First-principles data

1. Sc2AgZn in Cmcm: HSE06 hybrid DFT calculated bandgap 0.0 eV
2. cadmium selenide CdSe in Fm-3m, -1% biaxial strain in the (001) plane: r²SCAN+D3(BJ) density of states within about 0.2 eV of the Fermi energy 0.156 states/eV per atom, ⟨vF⟩ 3.210 10⁵ m/s, E(ε) − E(0) 2.381 meV per atom, average of the two in-plane principal stresses (tension taken as positive) -1.502 GPa
3. tantalum germanide Ta2Ge in I4/mmm: BEEF-vdW V/N 17 A^3/atom
4. CdGeIn4O8 in R3m: r2SCAN meta-GGA conduction-band effective mass 0.90 mₑ
5. zinc blende MgSe: HSE06 hybrid DFT calculated bandgap 3.7 eV; vs lab value: band gap = 4.05 eV (zinc blende, 300 K)
6. intermetallic TaTiFe4 in F-43m: AM05 V/N 12 A^3/atom
7. CaClI in C2/m, +3% uniaxial strain along [001], other dimensions held: SevenNet-l3i5+D3(BJ) (machine-learned potential) (remark: without LO-TO splitting) highest Γ-point phonon frequency 222 cm⁻¹
8. Cu2ZnSnS4 in I-42m: AM05 total-energy difference E − E_I-4 2.74 meV per atom
9. calcium oxide CaO3 in Aea2: MACE-MPA-0 (machine-learned potential) V/N 13 A^3/atom
10. copper indium tin oxide CuInSn2O6 in R3: DFT (PBEsol) formation enthalpy -1.4 eV/atom
11. intermetallic Nb3Ni in Pm-3n: HISS V/N 16 A^3/atom
12. NaGeAs in R3m: SevenNet-l3i5+D3(BJ) (machine-learned potential) (remark: without LO-TO splitting) highest Γ-point phonon frequency 214 cm⁻¹
13. ordered SnS0.25Se1.75 in P3m1, on the lattice of Pt4SSe7: r²SCAN+D3(BJ) mean NN distance 2.620 Å, Sn-site bond length averaged over the 6 nearest neighbours 2.624 Å
14. ordered Hg0.6Mg0.4Se in R3m: DFT (PBEsol) formation enthalpy -0.6 eV/atom
15. In2B5P3As4 in R3m: PET-OMAD-S (machine-learned potential) formation enthalpy 0.0 eV/atom
16. InGa3NP2As in Pmm2, +1.5% biaxial strain in the (001) plane: optB86b-vdW calculated bandgap 0.0 eV
17. CH3Cl in Cmc21: optB88-vdW lowest zone-centre optic mode frequency (negative when imaginary) 78.84 cm⁻¹
18. zirconium telluride Zr2Te in P-3m1: vdW-DF-cx density of states within about 0.2 eV of the Fermi energy 0.439 states/eV per atom, ⟨vF⟩ 2.122 10⁵ m/s
19. ordered Cd0.6Zn0.4Se0.2S0.6Te0.2 in Cm: SevenNet-l3i5 (machine-learned potential) polycrystalline transverse sound velocity 1.885 km/s, ΘD (elastic) 212.9 K
20. calcium tin zinc antimonide CaSnZnSb2 in Cmc2_1: HSE06 hybrid DFT calculated bandgap 0.0 eV
21. intermetallic Ir3Ga2Al in P4/mmm, -0.75% biaxial strain in the (001) plane: SevenNet-0 (machine-learned potential) lowest zone-centre optic mode frequency (negative when imaginary) 41.40 cm⁻¹
22. Sc3AsS2Se4 in Cm, +1.5% uniaxial strain along [010]: HSE06+D3(BJ) calculated smallest direct gap 1.578 eV, E(ε) − E(0) 1.664 meV per atom, tension-positive uniaxial stress 1.633 GPa
23. Hf2SiN in P6_3/mmc: MACE-MPA-0 (machine-learned potential) (remark: without LO-TO splitting) highest Γ-point phonon frequency 325 cm⁻¹
24. yttrium scandium indium nitride YScInN3 in I4mm, +1.6% biaxial strain in the (001) plane: DSH calculated bandgap 1.9 eV
25. ordered CdI1.5Cl1.5 in C2, +3% biaxial strain in the (001) plane, other dimensions held: PET-OMAD-S (machine-learned potential) E(ε) − E(0) 1.854 meV per atom, average of the two in-plane principal stresses (tension taken as positive) 0.209 GPa
26. intermetallic Zr2RuCo3 in R-3m: DFT (PBEsol) single-crystal elastic constant C33 354.2 GPa, single-crystal elastic constant C44 86.48 GPa, Poisson's ratio (Voigt–Reuss–Hill average) 0.316, polycrystalline longitudinal sound velocity 6.046 km/s, polycrystalline transverse sound velocity 3.133 km/s, ΘD (elastic) 434.5 K
27. TaRhIr2 in P4/mmm: r²SCAN+rVV10+SOC density of states within about 0.2 eV of the Fermi energy 0.353 states/eV per atom, ⟨vF⟩ 6.207 10⁵ m/s
28. beryllium cadmium mercury telluride BeCd2HgTe4 in I-42m: PET-OMat-S (machine-learned potential) Voigt–Reuss–Hill shear modulus 17.13 GPa, polycrystalline Young's modulus (Hill) 44.79 GPa, single-crystal elastic constant C11 53.11 GPa, single-crystal elastic constant C12 31.00 GPa, single-crystal elastic constant C13 31.76 GPa, single-crystal elastic constant C33 53.71 GPa
29. Ga2STe2 in Imm2: r2SCAN meta-GGA lowest zone-centre optic mode frequency (negative when imaginary) 64.80 cm⁻¹, average κL at room temperature 6.821 W/mK, mean phonon thermal conductivity κph at room temperature, excluding phonon-isotope scattering 6.995 W/mK
30. ordered Au2Te0.5Se0.5 in P4mm: r²SCAN+D3(BJ) V/N 25 A^3/atom
31. intermetallic Hf2TaIn in P4/mmm: r2SCAN meta-GGA density of states within about 0.2 eV of the Fermi energy 0.817 states/eV per atom, ⟨vF⟩ 3.975 10⁵ m/s, polarization-averaged intraband plasma energy 4.364 eV, basal-plane Drude plasma energy ħω_p 4.856 eV, Drude plasma frequency for light polarized along c 3.158 eV, ρ0λ averaged over transport directions 12.18 10⁻¹⁶ Ω m²
32. calcium tin oxide Ca2Sn3O8 in C2/m, -1% uniaxial strain along [010]: r2SCAN meta-GGA a-axis lattice constant 11.38 Å, lattice constant b 6.286 Å, lattice constant c 5.356 Å, ρ_calc 5.222 g/cm3, mean NN distance 2.098 Å, minimum first-shell coordination distance d_min of Sn 2.035 Å